Simulation summary

[PBE] Ba2TiO4 in I4/mmm, (001) surface, 20.2 Å film: average nearest-neighbor distance = 2.221 Å, film thickness measured between the outermost atomic centers = 17.39 Å, shortest interatomic contact = 1.945 Å
[revPBE] GeSi3 in P3, As_Ge defect (site 3 of 3), 1 out of 9: substitution energy = 0.4 eV